Relaxed structures from a DFT study of interstitial H in amorphous In-Nb oxide (In:Nb = 5:1)

They can include metastable forms and reference structures, such as a clean host or a free molecule. Learned potentials proposed many of the starting structures, and made any amorphous part.

A periodic cell (HIn50Nb10O100, charge +1), relaxed in r2SCAN:
161
Lattice="12.7522 0 0 0 12.7522 0 0 0 12.7522" pbc="T T T"
O 12.318 12.1 0.029
In 4.565 0.913 0.07
In 11.786 3.06 0.335
In 2.226 10.114 0.325
O 0.863 1.904 0.389
O 3.746 8.622 0.36
In 7.708 2.107 0.529
O 3.688 2.701 0.689
O 4.426 5.616 0.709
O 7.251 0.083 1.032
In 2.694 6.819 1.036
Nb 12.319 8.305 0.972
O 11.075 9.706 1.23
O 6.353 9.977 1.417
O 2.355 11.866 1.372
O 8.68 4.583 1.483
In 6.494 5.078 1.542
O 6.903 7.241 1.53
In 0.566 0.336 1.719
O 11.191 1.511 1.802
O 1.208 8.988 1.811
O 4.635 0.205 2.041
O 6.463 2.828 1.972
O 11.505 4.342 2.042
O 2.022 5.086 2.048
O 9.552 12.012 1.955
In 4.904 8.704 2.143
Nb 7.59 11.279 2.064
In 3.783 4.004 2.251
O 12.127 7.151 2.369
O 8.649 9.745 2.925
Nb 9.866 4.732 2.955
O 9.65 6.611 3.011
O 3.251 7.654 3.039
O 12.045 12.119 3.087
In 0.365 5.295 3.199
In 10.641 10.47 3.173
Nb 3.326 11.955 3.168
O 5.344 5.089 3.282
In 7.945 7.84 3.302
O 1.778 0.737 3.435
Nb 10.451 0.847 3.392
In 5.82 1.308 3.375
O 4.348 10.355 3.415
O 6.949 11.846 3.749
O 8.549 1.24 3.809
O 4.06 2.681 3.837
O 10.18 2.907 3.893
O 1.852 10.885 3.919
O 5.973 8.153 3.955
In 1.366 8.775 4.007
O 11.797 9.259 4.392
O 8.417 4.517 4.482
O 11.271 5.221 4.513
In 4.473 6.614 4.464
O 4.255 0.12 4.57
In 11.055 7.304 4.643
O 10.007 11.939 4.584
O 0.957 3.721 4.739
O 0.738 6.804 4.67
In 0.499 12.243 4.842
O 11.724 1.222 4.898
In 2.343 2.144 4.932
O 6.582 2.301 5.074
Nb 8.55 2.683 5.181
O 3.301 5.082 5.235
In 5.303 9.687 5.231
O 8.719 7.539 5.252
In 4.993 3.72 5.473
In 11.84 3.38 5.554
In 8.204 11.743 5.579
O 5.825 5.541 6.037
O 1.219 9.382 6.031
O 1.951 0.366 6.133
O 4.197 7.989 6.098
In 1.591 5.537 6.214
In 7.903 5.786 6.23
O 7.105 10.068 6.338
O 8.7 0.815 6.497
O 10.107 2.848 6.525
In 4.055 0.153 6.667
O 3.699 2.462 6.667
O 10.964 7.969 6.691
In 12.002 9.772 6.714
O 4.295 10.732 6.728
O 12.285 11.841 6.707
O 7.724 3.527 6.914
In 10.836 0.695 6.982
In 8.768 8.641 7.065
O 9.676 10.598 7.103
O 6.122 12.696 7.061
O 12.596 4.598 7.224
In 2.835 9.265 7.287
O 9.658 5.747 7.429
O 12.628 1.673 7.638
In 4.981 6.57 7.702
O 1.043 6.984 7.676
O 7.088 7.305 7.659
In 7.142 1.55 7.807
In 11.657 6.436 7.908
In 6.193 10.878 8.118
In 1.114 12.702 8.054
O 3.072 5.272 8.166
In 9.26 3.963 8.365
O 3.232 0.451 8.631
O 1.817 10.572 8.564
O 3.63 7.917 8.736
O 5.606 2.502 8.789
In 3.54 2.713 8.875
In 12.751 3.313 8.938
O 11.913 9.645 8.878
O 10.335 0.291 9.065
O 8.838 8.699 9.192
In 9.631 10.977 9.191
Nb 2.14 6.531 9.296
O 8.309 2.195 9.472
O 10.778 3.202 9.498
O 5.725 5.678 9.48
O 4.881 10.327 9.523
O 7.634 11.646 9.458
In 7.455 6.938 9.737
O 1.591 2.491 9.938
O 0.774 5.308 9.923
O 11.361 6.619 9.939
O 1.2 8.174 9.947
O 8.237 4.902 9.967
Nb 0.621 9.972 10.03
O 0.438 12.039 9.967
In 3.698 11.935 10.266
In 6.548 3.364 10.403
Nb 9.938 1.565 10.486
O 4.032 3.725 10.732
In 10.272 8.275 10.672
In 4.14 8.748 10.739
O 3.147 6.723 10.987
O 10.521 10.325 10.952
O 2.67 10.27 11.055
O 5.985 7.853 11.213
O 11.626 1.75 11.349
In 0.731 0.714 11.361
In 4.879 5.618 11.409
O 2.857 0.708 11.519
Nb 12.474 5.911 11.543
In 7.162 12.132 11.487
O 9.203 0.165 11.588
O 8.63 7.192 11.613
O 6.383 1.631 11.704
O 5.151 11.907 11.811
In 2.368 3.155 11.936
In 8.923 5.021 11.975
O 0.338 9.792 12.027
O 9.222 2.812 12.082
O 10.994 4.851 12.095
O 6.75 4.642 12.196
O 0.663 4.371 12.256
O 11.315 7.451 12.31
H 12.647 11.177 12.522
O 8.211 10.503 12.625
O 0.895 6.995 12.703
In 7.34 8.573 12.664
In 10.223 11.361 12.74

A periodic cell (HIn50Nb10O100, charge +1), relaxed in HSE06:
161
Lattice="12.7522 0 0 0 12.7522 0 0 0 12.7522" pbc="T T T"
In 4.506 0.881 0.045
In 10.221 11.367 0.006
O 12.313 12.091 0.002
In 11.783 3.061 0.345
In 2.231 10.107 0.297
O 0.83 1.879 0.37
O 3.745 8.628 0.395
In 7.713 2.049 0.601
O 4.375 5.63 0.642
O 3.623 2.675 0.721
Nb 12.34 8.309 0.937
In 2.685 6.873 1.064
O 11.15 9.734 1.209
O 7.244 0.103 1.277
O 6.374 9.983 1.448
O 2.346 11.83 1.394
O 8.664 4.585 1.476
In 6.466 5.133 1.491
O 6.955 7.236 1.494
In 0.567 0.318 1.689
O 11.145 1.5 1.801
O 1.228 8.957 1.796
O 6.434 2.92 1.933
O 4.575 0.269 2.036
O 11.469 4.312 2.048
O 9.574 11.998 1.987
O 2.017 5.171 2.104
Nb 7.625 11.223 2.137
In 3.761 4.082 2.181
In 4.874 8.776 2.156
O 12.089 7.164 2.311
O 8.768 9.668 2.797
Nb 9.821 4.703 2.95
O 9.642 6.561 3.039
In 0.291 5.318 3.133
O 3.254 7.709 3.094
O 12.062 12.138 3.07
O 5.28 5.197 3.218
In 10.707 10.443 3.159
Nb 3.284 11.989 3.177
In 5.633 1.517 3.314
In 7.975 7.84 3.266
O 1.757 0.769 3.417
Nb 10.451 0.81 3.381
O 4.321 10.432 3.383
O 10.103 2.855 3.845
O 8.557 1.116 3.904
O 3.989 2.864 3.861
O 6.02 8.233 3.894
O 6.996 11.44 3.905
In 1.372 8.788 4.004
O 1.838 10.925 3.958
O 11.837 9.231 4.393
O 4.226 0.227 4.532
O 8.444 4.475 4.492
O 11.261 5.189 4.492
In 4.524 6.706 4.478
O 0.684 6.796 4.619
O 10.087 11.889 4.58
In 11.065 7.29 4.659
O 0.977 3.751 4.768
In 0.476 12.295 4.841
O 11.717 1.237 4.881
In 2.341 2.147 4.93
O 6.559 2.364 5
In 5.489 9.875 5.126
Nb 8.536 2.614 5.172
O 8.778 7.578 5.235
In 11.814 3.377 5.53
In 4.983 3.794 5.534
O 3.415 5.314 5.573
In 8.336 11.687 5.627
O 5.94 5.577 5.986
O 1.294 9.273 6.046
O 1.936 0.407 6.128
In 1.49 5.508 6.119
O 4.429 8.142 6.077
In 8.002 5.788 6.18
O 7.164 10.091 6.443
O 8.691 0.777 6.54
O 10.098 2.799 6.488
O 3.728 2.477 6.648
O 4.338 10.828 6.591
In 4.047 0.209 6.658
O 11.025 7.949 6.713
In 12.104 9.737 6.75
O 12.306 11.822 6.694
O 7.734 3.463 6.903
In 10.839 0.693 7.021
In 8.823 8.648 7.077
O 9.725 10.594 7.127
O 6.064 0.007 7.169
O 12.555 4.553 7.222
In 2.977 9.344 7.227
O 9.706 5.667 7.39
In 5.138 6.732 7.588
O 7.221 7.277 7.644
O 12.611 1.635 7.689
O 1.05 6.861 7.674
In 7.109 1.594 7.822
In 11.651 6.393 7.94
In 6.195 10.923 8.135
In 1.12 12.687 8.054
In 9.231 3.937 8.372
O 2.892 4.915 8.437
O 1.848 10.537 8.525
O 3.212 0.484 8.627
O 3.558 7.797 8.589
O 5.606 2.574 8.85
In 3.528 2.781 8.892
In 12.735 3.303 8.947
O 11.935 9.686 8.902
O 10.306 0.276 9.11
Nb 2.162 6.423 9.217
O 8.874 8.685 9.187
In 9.63 10.951 9.206
O 4.742 10.279 9.344
O 5.651 5.862 9.424
O 8.284 2.162 9.491
O 10.748 3.152 9.485
O 7.625 11.566 9.516
In 7.45 6.955 9.754
O 8.193 4.892 9.949
O 11.325 6.607 9.948
O 1.167 8.134 9.931
O 1.535 2.481 10.006
O 0.71 5.319 9.972
Nb 0.695 9.9 10.001
O 0.513 12.02 9.959
In 3.655 11.91 10.227
Nb 9.911 1.548 10.507
In 6.601 3.256 10.504
In 4.144 8.7 10.645
In 10.27 8.264 10.678
O 4.026 3.658 10.81
O 3.163 6.752 10.905
O 2.71 10.208 11.036
O 10.428 10.302 10.989
O 6.037 8.009 11.157
In 0.699 0.719 11.323
In 4.819 5.554 11.333
O 11.563 1.742 11.387
O 2.825 0.628 11.534
In 7.16 12.096 11.513
O 9.164 0.182 11.641
Nb 12.466 5.907 11.553
O 8.622 7.187 11.611
O 5.148 11.896 11.74
O 6.38 1.562 11.8
In 2.32 3.153 11.963
In 8.912 5.018 11.952
O 0.368 9.799 12
O 9.109 2.814 12.055
O 6.707 4.683 12.147
O 10.981 4.838 12.081
O 0.64 4.378 12.316
O 11.331 7.453 12.297
H 12.644 11.178 12.477
O 0.902 6.988 12.692
In 7.347 8.596 12.665
O 8.193 10.546 12.694

A periodic cell (HIn50Nb10O100, charge -1), relaxed in r2SCAN:
161
Lattice="12.7522 0 0 0 12.7522 0 0 0 12.7522" pbc="T T T"
In 4.497 0.958 0.025
In 10.428 11.334 0.087
O 12.367 12.074 0.177
In 11.763 3.039 0.328
O 3.701 8.672 0.319
In 2.073 10.131 0.313
O 0.854 1.922 0.419
In 7.681 2.077 0.474
O 3.669 2.763 0.594
O 4.433 5.68 0.728
O 8.717 10.166 0.656
O 7.307 12.739 0.857
Nb 12.278 8.249 0.972
In 2.659 6.88 1.05
O 6.341 10.045 1.331
O 11.228 9.708 1.441
O 2.337 11.864 1.351
O 8.669 4.643 1.488
In 6.517 5.148 1.532
O 6.923 7.338 1.503
In 0.506 0.345 1.77
O 1.251 8.848 1.774
O 11.226 1.556 1.865
O 6.481 2.777 1.946
O 4.603 0.223 1.979
O 11.477 4.339 2.048
O 2.012 5.113 2.028
Nb 7.674 11.253 1.974
In 4.949 8.704 2.063
O 9.613 12.12 2.11
In 3.781 4.033 2.184
O 12.125 7.086 2.362
Nb 9.848 4.744 2.974
O 9.643 6.644 3.035
O 3.304 7.67 3.018
Nb 3.332 11.939 3.103
In 0.355 5.274 3.195
O 12.035 12.113 3.189
In 5.826 1.264 3.345
O 5.368 5.075 3.258
In 7.973 7.923 3.309
In 10.6 10.502 3.321
O 1.775 0.71 3.421
Nb 10.462 0.863 3.431
O 8.553 9.911 3.41
O 4.376 10.359 3.357
O 6.887 11.99 3.633
O 4.047 2.684 3.752
O 8.581 1.189 3.946
O 10.134 2.925 3.898
O 5.978 8.156 3.927
O 1.865 10.845 3.892
In 1.343 8.762 4.018
In 4.489 6.618 4.435
O 11.795 9.23 4.436
O 4.209 0.126 4.521
O 8.407 4.537 4.482
O 11.263 5.215 4.53
O 0.942 3.718 4.723
O 0.758 6.789 4.656
In 11.033 7.291 4.676
O 10.066 11.996 4.789
O 11.764 1.252 4.914
In 2.344 2.152 4.863
In 0.54 12.199 4.87
O 6.569 2.335 5.01
Nb 8.513 2.697 5.238
O 3.302 5.072 5.16
In 5.272 9.672 5.19
O 8.711 7.517 5.283
In 5.01 3.727 5.387
In 8.081 11.824 5.401
In 11.823 3.354 5.567
O 5.818 5.551 6.006
O 1.934 0.414 6.124
O 4.174 7.988 6.069
O 1.19 9.389 6.05
In 1.614 5.506 6.196
In 7.907 5.766 6.253
O 7.098 10.092 6.302
O 10.09 2.803 6.538
In 4.025 0.186 6.618
O 8.638 0.783 6.556
O 3.703 2.491 6.59
O 10.963 7.934 6.725
O 4.251 10.721 6.684
O 12.327 11.801 6.73
In 11.967 9.751 6.787
In 10.785 0.566 6.902
O 7.71 3.554 6.911
O 6.074 12.673 6.9
In 8.743 8.671 7.053
O 12.604 4.555 7.213
O 9.752 10.553 7.181
In 2.809 9.249 7.3
O 9.671 5.7 7.457
O 12.546 1.612 7.645
O 1.046 6.946 7.629
In 4.976 6.54 7.688
O 7.07 7.291 7.663
In 11.668 6.382 7.906
In 7.198 1.23 8.036
In 6.091 10.875 8.021
O 3.101 5.269 8.117
In 1.106 12.731 8.068
In 9.236 3.904 8.371
O 3.227 0.469 8.581
O 1.847 10.612 8.567
O 5.633 2.393 8.746
O 3.686 7.912 8.724
In 3.582 2.822 8.762
In 12.716 3.255 8.922
O 11.889 9.565 8.981
O 10.308 0.273 9.051
O 8.77 8.737 9.184
In 9.502 11.009 9.218
O 7.53 11.976 9.214
Nb 2.136 6.546 9.289
O 8.322 2.197 9.544
O 10.765 3.197 9.531
O 5.732 5.601 9.462
O 4.884 10.354 9.532
In 7.433 6.919 9.735
O 1.692 2.606 9.751
O 1.306 8.192 9.832
O 0.76 5.339 9.889
O 11.362 6.631 9.935
O 8.226 4.88 9.971
O 0.4 12.007 9.964
Nb 0.614 9.98 10.061
In 3.604 11.953 10.206
In 6.471 3.408 10.342
Nb 9.941 1.503 10.51
In 10.271 8.289 10.632
O 4.1 3.716 10.699
In 4.128 8.766 10.758
O 3.138 6.699 10.972
O 10.284 10.324 11.003
O 2.627 10.296 11.069
O 5.927 7.758 11.224
O 11.649 1.708 11.321
In 4.882 5.643 11.423
H 7.258 10.264 11.358
In 7.049 12.163 11.368
In 0.631 0.508 11.546
O 2.739 0.754 11.474
Nb 12.451 5.88 11.523
O 9.187 0.073 11.559
O 6.364 1.64 11.644
O 8.616 7.189 11.561
O 5.03 12.002 11.741
In 2.326 3.066 11.801
O 0.27 9.602 11.928
In 8.91 5.006 11.97
O 9.282 2.766 12.147
O 10.969 4.836 12.108
O 0.626 4.304 12.154
O 6.749 4.631 12.211
O 11.251 7.428 12.329
In 7.385 8.686 12.561
O 0.868 6.925 12.661

A periodic cell (HIn50Nb10O100, charge -1), relaxed in HSE06:
161
Lattice="12.7522 0 0 0 12.7522 0 0 0 12.7522" pbc="T T T"
In 4.472 0.97 0.028
In 10.418 11.299 0.077
O 12.327 12.069 0.188
In 11.724 3.022 0.306
In 2.095 10.111 0.306
O 0.802 1.899 0.412
O 3.709 8.678 0.351
In 7.689 2.054 0.485
O 3.617 2.754 0.589
O 4.429 5.693 0.725
O 8.722 10.157 0.67
O 7.325 12.715 0.844
Nb 12.293 8.243 0.951
In 2.667 6.9 1.083
O 11.241 9.684 1.44
O 6.364 10.047 1.361
O 2.315 11.821 1.381
O 8.654 4.648 1.531
In 6.519 5.189 1.527
O 6.961 7.343 1.513
In 0.503 0.331 1.762
O 1.25 8.83 1.773
O 11.199 1.555 1.876
O 6.473 2.742 1.938
O 4.562 0.224 1.98
O 11.45 4.331 2.046
Nb 7.691 11.256 1.971
In 3.783 4.044 2.147
O 2.028 5.14 2.061
In 4.936 8.758 2.088
O 9.616 12.112 2.128
O 12.113 7.068 2.304
Nb 9.846 4.735 2.982
O 3.322 7.694 3.035
O 9.637 6.626 3.081
Nb 3.312 11.948 3.122
O 5.358 5.091 3.24
In 0.333 5.275 3.16
O 12.036 12.123 3.189
In 5.79 1.272 3.335
In 7.988 7.94 3.312
In 10.617 10.495 3.315
O 1.77 0.714 3.408
Nb 10.477 0.853 3.428
O 8.569 9.92 3.407
O 4.374 10.395 3.387
O 6.896 12.01 3.609
O 4.027 2.719 3.736
O 10.111 2.919 3.874
O 5.993 8.182 3.917
O 1.862 10.855 3.925
O 8.619 1.162 3.99
In 1.315 8.771 4.019
In 4.506 6.639 4.433
O 11.794 9.206 4.421
O 4.18 0.153 4.523
O 8.429 4.517 4.536
O 11.268 5.203 4.522
O 0.735 6.782 4.619
O 0.94 3.728 4.726
In 11.037 7.279 4.689
In 2.343 2.162 4.846
O 10.094 11.976 4.798
O 11.759 1.259 4.901
In 0.534 12.224 4.866
O 6.577 2.35 4.976
Nb 8.521 2.674 5.231
O 3.327 5.128 5.216
In 5.305 9.689 5.199
O 8.712 7.545 5.3
In 8.106 11.84 5.348
In 5.008 3.742 5.353
In 11.806 3.355 5.546
O 5.853 5.528 6.015
O 1.908 0.458 6.109
In 1.578 5.502 6.145
O 4.24 8.005 6.066
O 1.202 9.311 6.061
In 7.926 5.782 6.247
O 7.11 10.165 6.308
O 10.088 2.771 6.508
In 3.987 0.229 6.633
O 8.63 0.741 6.564
O 3.706 2.525 6.575
O 11.001 7.894 6.729
O 4.266 10.747 6.661
O 12.339 11.766 6.706
In 11.995 9.717 6.821
In 10.776 0.526 6.894
O 7.715 3.432 6.948
O 6.01 0.013 6.975
In 8.738 8.686 7.063
O 12.594 4.513 7.216
O 9.805 10.503 7.23
In 2.85 9.275 7.274
O 9.667 5.648 7.438
O 1.055 6.865 7.631
O 12.516 1.533 7.678
In 5.001 6.553 7.676
O 7.092 7.283 7.658
In 11.665 6.337 7.913
In 7.159 1.388 7.955
In 6.086 10.958 8.022
In 1.104 12.691 8.061
O 3.156 5.246 8.166
In 9.224 3.887 8.387
O 1.812 10.565 8.542
O 3.165 0.398 8.568
In 3.594 3.071 8.721
O 3.682 7.914 8.679
O 5.596 2.482 8.777
In 12.699 3.189 8.899
O 11.915 9.537 9.014
O 10.299 0.253 9.059
O 8.781 8.684 9.184
In 9.473 10.995 9.235
O 7.537 11.937 9.242
Nb 2.151 6.564 9.281
O 10.757 3.169 9.513
O 5.734 5.658 9.471
O 4.869 10.376 9.502
O 8.309 2.168 9.557
O 1.735 2.698 9.688
In 7.441 6.918 9.741
O 1.32 8.185 9.808
O 0.813 5.382 9.938
O 11.372 6.593 9.932
O 8.21 4.859 9.976
O 0.43 11.975 9.978
Nb 0.639 9.963 10.056
In 3.586 11.969 10.207
In 6.452 3.404 10.4
Nb 9.921 1.468 10.488
In 10.283 8.26 10.616
O 4.104 3.772 10.741
In 4.154 8.781 10.715
O 3.174 6.76 10.938
O 10.254 10.291 11.001
O 2.651 10.285 11.061
O 5.941 7.793 11.231
O 11.624 1.687 11.295
In 4.882 5.684 11.425
H 7.239 10.271 11.4
In 7.035 12.162 11.358
O 2.692 0.763 11.481
Nb 12.471 5.865 11.528
O 9.184 0.072 11.555
In 0.587 0.479 11.557
O 8.624 7.178 11.562
O 6.354 1.656 11.677
O 5.017 12.052 11.715
In 2.309 3.048 11.766
O 0.308 9.593 11.925
In 8.916 4.991 11.964
O 0.601 4.269 12.143
O 10.969 4.845 12.109
O 9.283 2.76 12.171
O 6.757 4.665 12.223
O 11.293 7.433 12.297
In 7.401 8.675 12.575
O 0.885 6.889 12.667

A periodic cell (HIn50Nb10O100, charge +1), relaxed in r2SCAN:
161
Lattice="12.7522 0 0 0 12.7522 0 0 0 12.7522" pbc="T T T"
In 4.511 0.866 0.091
In 11.878 3.125 0.327
In 2.111 10.123 0.311
O 12.166 12.267 0.251
O 3.701 8.665 0.358
O 0.852 1.904 0.497
In 7.717 2.096 0.544
O 3.683 2.685 0.633
O 4.45 5.637 0.739
O 7.282 0.061 1.039
H 11.056 0.775 1.04
In 2.695 6.816 1.007
Nb 12.29 8.258 0.958
O 11.02 9.625 1.253
O 6.382 9.966 1.41
O 2.438 11.851 1.36
O 8.712 4.563 1.474
O 6.944 7.221 1.529
In 6.517 5.072 1.561
O 10.893 1.531 1.655
In 0.679 0.253 1.775
O 1.16 8.984 1.808
O 6.5 2.821 2.001
O 2.024 5.091 2.035
O 9.572 11.983 1.986
O 4.659 0.192 2.067
O 11.542 4.309 2.066
In 4.883 8.743 2.129
Nb 7.624 11.26 2.087
In 3.776 3.995 2.195
O 12.128 7.112 2.372
Nb 9.887 4.721 2.95
O 9.654 6.596 3.012
O 3.236 7.674 3.018
O 8.659 9.735 2.96
O 12.014 12.187 3.128
In 0.395 5.287 3.229
In 10.657 10.463 3.172
Nb 3.363 11.953 3.21
O 5.345 5.066 3.293
In 7.941 7.829 3.307
In 5.844 1.299 3.39
O 1.814 0.728 3.471
Nb 10.385 0.794 3.502
O 4.356 10.348 3.456
O 4.063 2.662 3.777
O 6.961 11.831 3.758
O 8.516 1.204 3.876
O 10.159 2.866 3.865
O 5.956 8.153 3.937
O 1.83 10.903 3.874
In 1.372 8.773 3.992
In 4.455 6.628 4.44
O 11.815 9.268 4.385
O 8.422 4.524 4.471
O 11.268 5.205 4.519
O 4.282 0.114 4.606
In 11.072 7.301 4.625
O 9.959 11.945 4.604
O 0.946 3.701 4.734
O 0.737 6.809 4.691
O 11.687 1.222 4.929
In 2.366 2.17 4.933
In 0.513 12.244 4.881
O 6.581 2.309 5.093
Nb 8.545 2.717 5.201
O 3.277 5.08 5.164
O 8.712 7.546 5.249
In 5.295 9.658 5.266
In 5.01 3.763 5.365
In 11.846 3.388 5.583
In 8.145 11.768 5.649
O 5.812 5.569 6.02
O 1.251 9.427 6
O 1.945 0.408 6.141
O 4.159 7.988 6.102
In 7.89 5.81 6.238
In 1.631 5.548 6.255
O 7.076 10.063 6.372
O 8.7 0.839 6.527
O 10.096 2.874 6.522
O 3.742 2.502 6.616
In 4.058 0.197 6.709
O 10.961 7.982 6.665
In 12.058 9.751 6.734
O 4.29 10.746 6.743
O 12.271 11.834 6.723
O 7.725 3.565 6.906
In 10.819 0.696 7.045
In 8.765 8.661 7.06
O 9.625 10.638 7.119
O 6.145 12.693 7.067
O 12.611 4.605 7.225
In 2.816 9.322 7.325
O 9.648 5.763 7.431
O 7.079 7.33 7.648
O 12.604 1.663 7.667
In 4.944 6.588 7.69
O 1.042 7.019 7.66
In 7.112 1.596 7.796
In 11.657 6.44 7.881
O 3.072 5.264 8.122
In 1.127 12.727 8.088
In 6.147 10.88 8.153
In 9.242 3.986 8.385
O 3.198 0.36 8.619
O 1.676 10.548 8.577
In 3.579 3.149 8.732
O 3.596 7.942 8.745
O 5.584 2.56 8.762
O 11.892 9.494 8.866
In 0.01 3.316 8.956
O 10.301 0.283 9.09
O 8.82 8.731 9.195
In 9.564 10.992 9.21
Nb 2.078 6.676 9.346
O 8.292 2.192 9.465
O 10.774 3.201 9.476
O 5.689 5.75 9.469
O 4.815 10.318 9.538
O 7.579 11.621 9.519
In 7.431 6.956 9.726
O 1.754 2.636 9.754
O 0.781 5.338 9.89
O 11.332 6.564 9.916
O 8.19 4.908 9.964
O 1.14 8.144 9.997
O 0.326 12.034 9.991
Nb 0.46 10.04 10.1
In 3.637 11.946 10.275
Nb 9.917 1.586 10.511
In 6.494 3.321 10.453
In 10.288 8.253 10.617
O 4.144 3.761 10.757
In 4.117 8.777 10.799
O 10.645 10.316 10.875
O 3.161 6.746 11.021
O 2.571 10.287 11.046
O 5.979 7.874 11.246
O 11.649 1.813 11.332
In 4.907 5.662 11.43
O 2.717 0.703 11.546
Nb 12.48 5.89 11.508
In 7.159 12.133 11.545
O 9.249 0.146 11.601
In 0.574 0.543 11.566
O 8.637 7.191 11.582
O 6.373 1.591 11.739
In 2.393 3.035 11.805
O 5.11 11.905 11.808
O 9.157 2.811 12.018
In 8.919 5.024 11.953
O 0.27 9.672 12.011
O 10.998 4.835 12.092
O 0.702 4.327 12.161
O 6.757 4.645 12.216
O 11.3 7.421 12.279
O 8.274 10.481 12.613
O 0.875 6.942 12.709
In 7.375 8.561 12.67
In 10.328 11.266 12.711

A periodic cell (HIn50Nb10O100, charge +1), relaxed in HSE06:
161
Lattice="12.7522 0 0 0 12.7522 0 0 0 12.7522" pbc="T T T"
In 4.49 0.893 0.083
In 11.857 3.119 0.323
In 2.101 10.119 0.295
O 12.143 12.256 0.253
O 3.691 8.682 0.381
O 0.812 1.884 0.495
In 7.728 2.048 0.556
O 3.645 2.704 0.631
O 4.419 5.672 0.717
Nb 12.299 8.24 0.932
In 2.683 6.868 1.04
O 7.278 0.046 1.107
H 11.039 0.76 1.061
O 11.081 9.632 1.237
O 6.39 9.943 1.436
O 2.406 11.819 1.391
O 8.718 4.571 1.49
In 6.514 5.089 1.542
O 7.03 7.181 1.519
O 10.871 1.51 1.672
In 0.663 0.249 1.771
O 1.171 8.946 1.785
O 6.505 2.849 1.966
O 9.58 11.97 2.012
O 4.607 0.231 2.063
O 11.519 4.281 2.074
O 2.011 5.151 2.059
Nb 7.644 11.22 2.108
In 3.748 4.056 2.154
In 4.832 8.828 2.152
O 12.114 7.093 2.31
O 8.726 9.68 2.877
Nb 9.868 4.697 2.96
O 9.664 6.559 3.066
O 3.235 7.717 3.053
O 12.02 12.188 3.127
In 0.355 5.278 3.206
In 10.69 10.439 3.159
Nb 3.325 11.979 3.223
In 5.715 1.43 3.343
O 5.319 5.102 3.257
In 7.96 7.823 3.295
O 1.798 0.738 3.466
Nb 10.385 0.764 3.509
O 4.344 10.412 3.475
O 4.006 2.749 3.765
O 10.097 2.829 3.831
O 7.019 11.638 3.805
O 5.97 8.195 3.893
O 1.825 10.919 3.91
O 8.54 1.11 3.976
In 1.352 8.774 3.99
In 4.484 6.669 4.436
O 11.828 9.229 4.369
O 8.444 4.491 4.498
O 11.269 5.171 4.516
O 4.251 0.179 4.586
In 11.077 7.276 4.649
O 10.018 11.9 4.61
O 0.693 6.798 4.66
O 0.946 3.712 4.755
O 11.677 1.227 4.909
In 2.355 2.177 4.932
In 0.495 12.271 4.883
O 6.568 2.356 5.024
Nb 8.535 2.674 5.202
O 3.298 5.16 5.211
In 5.364 9.707 5.241
O 8.709 7.557 5.256
In 4.986 3.8 5.369
In 11.829 3.382 5.578
In 8.219 11.736 5.646
O 5.846 5.568 6.012
O 1.275 9.349 6.013
O 1.929 0.436 6.135
O 4.258 8.034 6.087
In 1.593 5.544 6.211
In 7.92 5.799 6.226
O 7.089 10.095 6.417
O 10.094 2.816 6.495
O 8.682 0.793 6.576
O 3.739 2.534 6.608
In 4.04 0.221 6.703
O 10.985 7.966 6.681
O 4.311 10.784 6.688
O 12.275 11.809 6.708
In 12.104 9.722 6.76
O 7.74 3.507 6.907
O 6.082 0.001 7.146
In 10.807 0.673 7.073
In 8.766 8.656 7.068
O 9.626 10.62 7.147
O 12.604 4.564 7.231
In 2.882 9.355 7.288
O 9.677 5.696 7.401
O 7.123 7.293 7.645
O 12.584 1.608 7.699
In 4.988 6.619 7.67
O 1.02 6.949 7.653
In 7.105 1.608 7.833
In 11.652 6.401 7.89
O 3.105 5.288 8.138
In 1.131 12.71 8.082
In 6.141 10.928 8.158
In 9.23 3.962 8.396
O 1.723 10.557 8.54
O 3.18 0.348 8.609
In 3.6 3.209 8.732
O 3.609 7.949 8.686
O 5.594 2.617 8.788
In 12.749 3.278 8.943
O 11.919 9.562 8.895
O 10.277 0.268 9.124
O 8.84 8.676 9.182
In 9.537 10.974 9.223
Nb 2.11 6.665 9.301
O 8.286 2.181 9.495
O 10.765 3.166 9.465
O 5.686 5.81 9.476
O 4.792 10.344 9.503
O 7.563 11.584 9.561
O 1.772 2.696 9.72
In 7.44 6.956 9.736
O 0.816 5.376 9.923
O 11.362 6.571 9.917
O 1.211 8.179 9.907
O 8.192 4.901 9.964
O 0.39 12.022 9.999
Nb 0.55 10.023 10.062
In 3.628 11.967 10.271
Nb 9.898 1.567 10.525
In 6.49 3.317 10.498
In 10.287 8.234 10.626
In 4.133 8.786 10.75
O 4.138 3.783 10.772
O 10.507 10.282 10.908
O 3.182 6.792 10.962
O 2.611 10.292 11.048
O 5.99 7.925 11.245
O 11.619 1.795 11.337
In 4.888 5.683 11.418
O 2.693 0.72 11.549
Nb 12.492 5.876 11.506
O 9.217 0.161 11.628
In 0.54 0.522 11.577
O 8.637 7.184 11.583
In 7.149 12.105 11.579
O 6.362 1.597 11.775
In 2.378 3.034 11.781
O 5.099 11.948 11.793
O 9.14 2.807 12.034
In 8.92 5.017 11.952
O 0.294 9.671 11.951
O 11 4.832 12.079
O 0.684 4.302 12.156
O 6.747 4.68 12.204
O 11.319 7.405 12.268
O 0.889 6.93 12.677
In 7.378 8.546 12.689
O 8.248 10.486 12.662
In 10.309 11.255 12.722
